Calculated properties

orthorhombic TaNb5InBi [Pmm2] was studied in DFT (PBEsol), where its G equals 35 GPa and its E equals 98 GPa.
Within DFT (r2SCAN), Os2Ir3 [R-3m] is found to have a mass density of 22.48 g cm⁻³, a signed distance to the hull of all other phases (positive above) of 53 meV per atom, a cohesive energy of 7.43 eV atom⁻¹ and a DOS(E_F) of 0.78 per eV per atom.
hexagonal YZrB4 [P6/mmm] (spin-orbit: if heavy) was studied in linear response in r2SCAN, where its electron-phonon coupling constant λ equals 0.28.
orthorhombic AlAsO4 [Cmmm] (temperature: 300) was studied in DFT (r2SCAN), where its lattice thermal conductivity κ_L in the c direction at 300 K from the phonon BTE with the r2SCAN functional equals 69.25 W/m·K.